Simulation summary

Calculations on hexagonal SnTi2 (P6_3/mmc, no. 194) with r²SCAN yield a computed band gap of 0.0 eV.
Calculations on cubic Al2PdAg (Fm-3m, no. 225) with LDA yield a ΔHf of -0.5 eV atom⁻¹.
With GGA-PBEsol, we obtain for tetragonal Sc2AsSe (P4/mmm, no. 123) an average volume per atom of 20 A^3/atom.
With MN15, we obtain for orthorhombic MoYN3 (Ama2, no. 40) a computed direct gap Eg,dir of 4.076 eV.
Calculations on Zn3PtGa4 (P4/mmm) with GGA-PBEsol yield a ΔHf of -0.1 eV atom⁻¹.
With MACE-MPA-0 (machine-learned potential), we obtain for tetragonal Zr2Ta (I4/mmm, no. 139) a ΔHf of 0.1 eV atom⁻¹.
Calculations on tetragonal SnCdO2 (I-42d, no. 122) with r²SCAN yield a ΔHf of -1.0 eV atom⁻¹.
With rev-vdW-DF2, we obtain for orthorhombic PtScMg (Cmcm, no. 63) ((001) plane strained biaxially by -3%) an average volume per atom of 18 A^3/atom.
With GGA-PBEsol, we obtain for orthorhombic Li4RbCsF6 (Cmmm, no. 65) a computed direct gap Eg,dir of 6.968 eV.
Calculations on rhombohedral VN2S6 (R3, no. 146) (under biaxial strain of +2.25% in the (0001) plane, other dimensions fixed) with r2SCAN+D3(BJ) yield a near-Fermi-level density of states (DOS, window half-width ≈ 0.2 eV) of 0.370 states/eV per atom, an E_strain of 8.281 meV per atom and a half-trace of the in-plane stress tensor (compression negative) of 3.347 GPa.
With r²SCAN, we obtain for rhombohedral ZnLiPdCa (R3m, no. 160) a ρλ perpendicular to the c-axis of 10.93 10⁻¹⁶ Ω m² and a ρλ product along [001] of 16.34 10⁻¹⁶ Ω m².
Calculations on tetragonal In2ZnSiN4 (I-42m, no. 121) (fixed ZnIn2GeN4 cell) with HSE yield a computed band gap of 1.9 eV.
With HSE06+D3(BJ), we obtain for monoclinic Sb2BiPTe2Se4 (Cm, no. 8) an average electron effective mass of 0.25 m_0.
With r2SCAN+D3(BJ), we obtain for NbReSSe3 (P3m1) a minimum optical phonon frequency ω_min at the Γ point (imaginary modes negative) of 26.76 1/cm.
With r²SCAN, we obtain for Ta5V (Cmmm) (remark: without LO-TO splitting) a highest Γ-point phonon frequency of 222 1/cm.
With HSE, we obtain for tetragonal Ga2La4O (I4/mmm, no. 139) an average volume per atom of 28 A^3/atom.